DFT results

compound	method	remark	result
In0.77Ga0.17Sn0.06O1.53 glass	r²SCAN+rVV10	a learned potential made the glass; this method failed its lab check; its conductivities tend to be low	κ_AF(600 K) 0.916 W/(m·K)
AlSiOxNy glass (Al:Si = 95:5, O:N = 77:23)	r²SCAN+rVV10	a learned potential made the glass; this method failed its lab check; its conductivities tend to be low	κ_AF(600 K) 1.88 W/(m·K)
Zr0.48Al0.32Hf0.2O1.84 glass	r²SCAN+rVV10	a learned potential made the glass; this method failed its lab check; its conductivities tend to be low	κ_AF(600 K) 1.18 W/(m·K)
HfYAlOxNy glass (Hf:Y:Al = 51:28:21, O:N = 53:47)	r²SCAN+rVV10	a learned potential made the glass; this method failed its lab check; its conductivities tend to be low	κ_AF(100 K) 0.377 W/(m·K); κ_AF(150 K) 0.513 W/(m·K); κ_AF(200 K) 0.619 W/(m·K); κ_AF(250 K) 0.698 W/(m·K); κ_AF(400 K) 0.828 W/(m·K); κ_AF(500 K) 0.869 W/(m·K)
Nb0.5Zr0.5O2.25 glass	r²SCAN+rVV10	a learned potential made the glass; this method failed its lab check; its conductivities tend to be low	κ_AF(600 K) 1.04 W/(m·K)
W0.4Pb0.22Te0.38O2.18 glass	r²SCAN+rVV10	a learned potential made the glass; this method failed its lab check; its conductivities tend to be low	κ_AF(100 K) 0.252 W/(m·K); κ_AF(150 K) 0.316 W/(m·K); κ_AF(200 K) 0.360 W/(m·K); κ_AF(250 K) 0.393 W/(m·K); κ_AF(400 K) 0.451 W/(m·K); κ_AF(500 K) 0.471 W/(m·K)
Hf0.93Al0.07O1.965 glass	r²SCAN+rVV10	a learned potential made the glass; this method failed its lab check; its conductivities tend to be low	κ_AF(600 K) 1.04 W/(m·K)
Al0.61Zr0.32Nb0.07O1.73 glass	r²SCAN+rVV10	a learned potential made the glass; this method failed its lab check; its conductivities tend to be low	κ_AF(600 K) 1.38 W/(m·K)
As0.1Sb0.21Se0.69 glass	r²SCAN+rVV10	a learned potential made the glass; this method failed its lab check; its conductivities tend to be low	κ_AF(100 K) 0.144 W/(m·K); κ_AF(150 K) 0.151 W/(m·K); κ_AF(200 K) 0.154 W/(m·K); κ_AF(250 K) 0.155 W/(m·K); κ_AF(400 K) 0.157 W/(m·K); κ_AF(500 K) 0.157 W/(m·K)
Hf0.82Al0.18O1.91 glass	r²SCAN+rVV10	a learned potential made the glass; this method failed its lab check; its conductivities tend to be low	κ_AF(600 K) 1.04 W/(m·K)
Ge0.32Te0.21Se0.28S0.19 glass	r²SCAN+rVV10	a learned potential made the glass; this method failed its lab check; its conductivities tend to be low	κ_AF(100 K) 0.125 W/(m·K); κ_AF(150 K) 0.133 W/(m·K); κ_AF(200 K) 0.137 W/(m·K); κ_AF(250 K) 0.138 W/(m·K); κ_AF(400 K) 0.141 W/(m·K); κ_AF(500 K) 0.141 W/(m·K)
amorphous Si60Ba40 oxide	r²SCAN+rVV10	a learned potential made the glass; this method failed its lab check; its conductivities tend to be low	κ_AF(100 K) 0.310 W/(m·K); κ_AF(150 K) 0.389 W/(m·K); κ_AF(200 K) 0.443 W/(m·K); κ_AF(250 K) 0.483 W/(m·K); κ_AF(400 K) 0.556 W/(m·K); κ_AF(500 K) 0.583 W/(m·K)
HfZrLaMgOxNy glass (Hf:Zr:La:Mg = 38:29:21:12, O:N = 60:40)	r²SCAN+rVV10	a learned potential made the glass; this method failed its lab check; its conductivities tend to be low	κ_AF(600 K) 0.867 W/(m·K)
amorphous Lu2O3	r²SCAN+rVV10	a learned potential made the glass; this method failed its lab check; its conductivities tend to be low	κ_AF(100 K) 0.406 W/(m·K); κ_AF(150 K) 0.532 W/(m·K); κ_AF(200 K) 0.622 W/(m·K); κ_AF(250 K) 0.683 W/(m·K); κ_AF(400 K) 0.776 W/(m·K); κ_AF(500 K) 0.803 W/(m·K)
Ge0.28As0.21Se0.51 glass	r²SCAN+rVV10	a learned potential made the glass; this method failed its lab check; its conductivities tend to be low	κ_AF(100 K) 0.147 W/(m·K); κ_AF(150 K) 0.157 W/(m·K); κ_AF(200 K) 0.162 W/(m·K); κ_AF(250 K) 0.164 W/(m·K); κ_AF(400 K) 0.167 W/(m·K); κ_AF(500 K) 0.168 W/(m·K)
amorphous In50Sn27Ga14Al9 oxide	r²SCAN+rVV10	a learned potential made the glass; this method failed its lab check; its conductivities tend to be low	κ_AF(600 K) 0.884 W/(m·K)
Hf0.8Y0.11Ti0.09O1.945 glass	r²SCAN+rVV10	a learned potential made the glass; this method failed its lab check; its conductivities tend to be low	κ_AF(600 K) 0.996 W/(m·K)
amorphous Hf56Al35Si9 oxide	r²SCAN+rVV10	a learned potential made the glass; this method failed its lab check; its conductivities tend to be low	κ_AF(600 K) 0.980 W/(m·K)
In0.11Se0.89 glass	r²SCAN+rVV10	a learned potential made the glass; this method failed its lab check; its conductivities tend to be low	κ_AF(100 K) 0.130 W/(m·K); κ_AF(150 K) 0.136 W/(m·K); κ_AF(200 K) 0.138 W/(m·K); κ_AF(250 K) 0.140 W/(m·K); κ_AF(400 K) 0.141 W/(m·K); κ_AF(500 K) 0.141 W/(m·K)
Sn0.51Zn0.35In0.14O1.58 glass	r²SCAN+rVV10	a learned potential made the glass; this method failed its lab check; its conductivities tend to be low	κ_AF(600 K) 0.904 W/(m·K)
amorphous Si25Ge22Te53	r²SCAN+rVV10	a learned potential made the glass; this method failed its lab check; its conductivities tend to be low	κ_AF(600 K) 0.139 W/(m·K)
Si0.64N0.21O0.07H0.08 glass (mass density 2.140 g cm⁻³)	r²SCAN+rVV10	a learned potential made the glass; this method failed its lab check; its conductivities tend to be low	κ_AF(100 K) 0.355 W/(m·K); κ_AF(150 K) 0.484 W/(m·K); κ_AF(200 K) 0.562 W/(m·K); κ_AF(250 K) 0.611 W/(m·K); κ_AF(400 K) 0.681 W/(m·K); κ_AF(500 K) 0.702 W/(m·K)
Si–C–H glass (67 at.% Si, 13 at.% C and 20 at.% H, mass density 2.402 g cm⁻³)	r²SCAN+rVV10	a learned potential made the glass; the alloy has partly unmixed; this method failed its lab check; its conductivities tend to be low	κ_AF(100 K) 0.373 W/(m·K); κ_AF(150 K) 0.498 W/(m·K); κ_AF(200 K) 0.573 W/(m·K); κ_AF(250 K) 0.619 W/(m·K); κ_AF(400 K) 0.681 W/(m·K); κ_AF(500 K) 0.699 W/(m·K)
SiLaOxNy glass (Si:La = 65:35, O:N = 57:43)	r²SCAN+rVV10	a learned potential made the glass; this method failed its lab check; its conductivities tend to be low	κ_AF(600 K) 0.854 W/(m·K)